DFT results

We ran HSEsol on trigonal SnPd7Te8 (space group P3m1) (dopants on nearby sites) and found that its DOS within ~0.4 eV of EF is 0.439 states/eV per atom.
We ran DFT-r2SCAN on a neutral Al-on-As antisite defect (Al_{As}) in trigonal InAlAsSb (space group P3m1) (36-atom cell, chemical potentials of the pure elements) and found that its defect formation energy is 2.83 eV.
When an Al substitutional on Cd (Al_{Cd}) (next to 3 S and 1 Se) in trigonal Mg3Cd3S2Se4 (space group P3m1) (1 in every 12 substituted) is calculated with DFT-PBEsol (remark: doubtful), the substitutional energy is 0.29 eV.
We ran DFT-r2SCAN on monoclinic SrRhO4 (space group C2/c) and found that its crystal density is 4.720 g/cm^3, its mean nearest-neighbour (NN) spacing is 1.974 Å, its unit cell dimension a is 5.554 Å, its length of lattice vector b is 13.05 Å, its c lattice constant is 4.946 Å and its lattice angle β of the conventional cell is 92.45 deg.
We ran GW (G0W0@r²SCAN) on Ta substituting for Nb (site 5 of 5) in Nb2AsP (space group C2) (1 in 16) (remark: doubtful: the k-points may have missed a band edge, or a crossing of bands) and found that its calculated widest gap in the density of states around EF is 0.247 eV and its calculated energy separation between the highest filled and lowest empty states is 0.247 eV.
We ran DFT-PBEsol on a hexagonal HfNi3Ge2(10-10) slab (space group P63/mmc) (3.5 Å thin film) and found that its DOS within ~0.2 eV of EF is 0.997 states/eV per atom.
We ran SevenNet-0 (machine-learned potential) on ZrNi6Pt2 (space group Immm) and found that its volume is 12.9 Å³ per atom.
When an orthorhombic MnFe2Co3(100) slab (space group Cmmm) (8.3 Å thin film) is calculated with DFT-PBEsol, the DOS within ~0.2 eV of EF is 1.193 states/eV per atom, the spin polarisation near the Fermi level is -30.10 % and the max. atomic spin moment ms is 3.748 μB.
We ran DFT-r2SCAN on orthorhombic Fr9BiSb2 (space group Immm) and found that its electron band mass is 0.10 m0.
When the (110) surface of MoCo2Al (space group P4/mmm) (3.8 Å film) is calculated with DFT-HSE06, the DOS within ~0.2 eV of EF is 0.577 states/eV per atom.
We ran r²SCAN+SOC on the neutral Se vacancy (V_{Se}) in orthorhombic Nb4GaTe6Se2 (space group Imm2) (26-atom cell, chemical potentials of the pure elements) (remark: doubtful: it includes the strain energy of another functional's geometry) and found that its defect formation energy is 3.77 eV.
When a neutral Se vacancy (site 2 of 2) in Cr4SnSe8 (space group R-3m) (26-atom cell) is calculated with DFT (LDA) (remark: doubtful: the cells may differ in a second way, such as a distortion that only some of them made, so their differences needn't come from the stated change), the DOS within ~0.4 eV of EF is 0.418 states/eV per atom and the spin polarisation near the Fermi level is 69.85 %.
We ran DFT-HSE06 on the neutral O interstitial (O_{i}) in monoclinic Zr7TaC4N4 (space group Pm) (calculated in a cell of 32 atoms) and found that its DOS within ~0.4 eV of EF is 0.203 states/eV per atom.
We ran DFT-r2SCAN on the neutral Na vacancy (V_{Na}) in tetragonal Na4UO5 (space group I4/m) (calculated in a cell of 40 atoms) and found that its M_tot per cell is 0.998 μB and its max. atomic spin moment ms is 0.083 μB.
When an imiterite Ag2HgS2(010) slab (3.9 Å thin film) is calculated with r²SCAN+SOC, the CBM depth below vacuum is 3.86 eV.
We ran DFT-HSE06 on W substituting for Ti in Ti2ZnN (space group P63/mmc) (1 in 16) and found that its DOS within ~0.4 eV of EF is 0.375 states/eV per atom.
When a P substitutional on Te (P_{Te}) in tetragonal AgCd2AlTe4 (space group I-42m) (1 in every 16 substituted) is calculated with DFT-HSE06, the calculated widest gap in the density of states around EF is 1.706 eV and the calculated energy separation between the highest filled and lowest empty states is 0.000 eV.
When a trigonal ScHf3C2S2(11-20) slab (space group P3m1) (5.0 Å thin film) is calculated with DFT-HSE06, the calculated bandgap energy is 0.00 eV.
We ran AM05 on the neutral Ge vacancy (V_{Ge}) in hexagonal Nb5BGe3 (space group P63/mcm) (36-atom cell, chemical potentials of the pure elements) (remark: doubtful: it includes the strain energy of another functional's geometry) and found that its defect formation energy is 3.54 eV.
When a cubic MgCuP(110) slab (space group F-43m) (8.2 Å thin film) is calculated with optB88-vdW, the CBM depth below vacuum is 3.20 eV.
When Hg3Zn4Te7 (space group Cm) is calculated with r²SCAN+D4, the calculated widest gap in the density of states around EF is 0.519 eV and the calculated energy separation between the highest filled and lowest empty states is 0.519 eV.
When the neutral As vacancy (V_{As}) in tetragonal ordered InP0.75As0.25 (space group P-4m2) (32-atom cell, chemical potentials of the pure elements) is calculated with SevenNet-l3i5+D3(BJ) (machine-learned potential), the defect formation energy is 2.11 eV.
We ran DFT-PBEsol on a tetragonal KNaSmTaO5(100) slab (space group P4/nmm) (5.7 Å thin film) and found that its magnetic moment per atom is 0.56 Bohr magnetons per atom.
We ran r²SCAN+D3(BJ) on triclinic Hf2TiS2Se4 (space group P-1) and found that its volume is 23.2 Å³ per atom.
When a β-PbO2(110) slab (space group P42/mnm) (10.6 Å thin film) is calculated with optB86b-vdW (remark: doubtful: it includes the strain energy of another functional's geometry), the E_surf is 0.96 J/m².
When a P substitutional on N (P_{N}) (site 3 of 6) in monoclinic Nb6WCN6 (space group Cm) (1 in every 12 substituted) is calculated with DFT-PBEsol, the DOS within ~0.4 eV of EF is 0.168 states/eV per atom.
When Al substituting for In (site 2 of 2) in InGaSb2 (space group Pmn21) (1 in 8) is calculated with DFT (LDA) (remark: doubtful: it includes the strain energy of another functional's geometry), the substitutional energy is -0.09 eV.
When a Si substitutional on In (Si_{In}) in tetragonal Au5InGe (space group P4/mmm) (1 in every 4 substituted) is calculated with DFT-PBEsol, the substitutional energy is 0.84 eV.
When monoclinic Cs2Hg2Br2I3Cl (space group Pm) is calculated with HSE12 (remark: doubtful: it includes the strain energy of another functional's geometry), the ΔH_mix relative to CsHgBrI2 (P21/m) and CsHgBrCl2 (P21/m) is 2.755 meV per atom.
We ran DFT-PBEsol on an orthorhombic HgGeSe(100) slab (space group Pmn21) (7.8 Å thin film) and found that its E_vac − E_VBM is 4.71 eV.
We ran PBEsol+DMFT on the neutral F vacancy (V_{F}) (next to 1 Mn) in monoclinic LaMnF5 (space group C2/c) (calculated in a cell of 28 atoms) (remark: not the ground state) and found that its largest long-lived d-shell local moment in the paramagnetic state is 4.918 μB and its maximum equal-time d-shell moment is 4.926 μB.
When a trigonal LiMnIrO6(11-20) slab (space group P312) (5.0 Å thin film) is calculated with DFT-PBEsol (remark: doubtful), the CBM depth below vacuum is 6.07 eV.